When a water interstitial (H2O or 2 OH) in a-InGaZnO4 (quench rate 270 K ps⁻¹) (at a site beside a void where it rests at charge 0 as two hydroxyls, with O bonded to Ga at 1.88 Å, In at 2.14 Å, and O bonded to Ga at 1.90 Å, In at 2.24 Å) is calculated with DD-PBE0 (remark: a learned potential made the glass; not checked against measurements, and a related check on crystals missed; one site in one model; includes a lasting rearrangement of the glass), the dissociation energy ΔE_diss (intact molecule → two hydroxyls) is -0.44 eV.